Simulation summary

Task: estimate the HSE06 ΔSCF on r2SCAN geometries result for a Ga atom (neighbours O at 1.84, 1.86 and 1.89 Å; H at 1.53 Å; nearest metal Zn at 2.85 Å; 1.53 Å from the defect) at an O vacancy holding one H (charge -1; as H on metal; the missing O was bonded to 2 In and 1 Ga; nearest metals In at 1.6 Å, In at 2.0 Å, In at 2.9 Å, In at 3.5 Å and Ga at 3.5 Å) in underdense amorphous InGaZnO₄ of density 5.24 g/cm³ (remark: not checked against measurements; a learned potential made the glass; metals trap two of the electrons, and in HSE06 such forms are almost never as stable as charge +1; without the cell's charged background, about 0.2 eV higher per unit of positive charge).
Answer: Ga 2p chemical shift in binding energy, referenced to the average of all Ga sites in the defect-free film 0.29 eV